Simulation summary

r2SCAN meta-GGA predicts that tetragonal Ti4WMn5 (P4/mmm) (remark: doubtful; without LO-TO splitting) has a highest optical phonon frequency at Γ of 306 cm^-1. PET-OMat-S (machine-learned potential) predicts that rock-salt HfN (Fm-3m) (remark: without LO-TO splitting) has a highest optical phonon frequency at Γ of 475 cm^-1. SevenNet-l3i5 (machine-learned potential) gives hexagonal MgZrPt (P-62m) (remark: without LO-TO splitting) a highest optical phonon frequency at Γ of 260 cm^-1. SOGGA11 gives tetragonal B4P3Bi (I-42m) (remark: without LO-TO splitting) a highest optical phonon frequency at Γ of 775 cm^-1. DFT (PBEsol) gives Pd5P (Cmme) (remark: without LO-TO splitting) a highest optical phonon frequency at Γ of 245 cm^-1. Stillinger-Weber (force field) predicts that monoclinic HgCdSSe (Cm) (remark: without LO-TO splitting) has a highest optical phonon frequency at Γ of 357 cm^-1. DFT (PBEsol) predicts that rhombohedral PdSnF6 (R-3m) (remark: without LO-TO splitting) has a highest optical phonon frequency at Γ of 565 cm^-1. SevenNet-0 (machine-learned potential) predicts that tetragonal V4Os3Co (P4/mmm) (remark: without LO-TO splitting) has a highest optical phonon frequency at Γ of 267 cm^-1.